crystal  theory  remark  result
WB2 on Si(001)  DFT (r2SCAN)  -  interface energy 1.60 J/m²
CaPtO$_{3}$ (010) [Cmcm] on an AgYTe$_{2}$ (100) [P$\bar{4}$2$_{1}$m] substrate  r2SCAN+rVV10  -  work of separation 2.98 J/m²; shortest distance across 2.05 Å; interface dipole 1.63 eV
Nb$_{2}$Se (001) [C2/m]/InSe (0001) [P$\bar{6}$m2]  r2SCAN+rVV10 with HSE06 band edges  this method failed a lab check: a barrier's change between two metals on one substrate  electron barrier -0.32 eV; hole barrier 1.42 eV
CuAl2 on Ge(110)  r2SCAN with HSE06 band edges  this method failed its lab check  electron barrier 0.60 eV; hole barrier 0.05 eV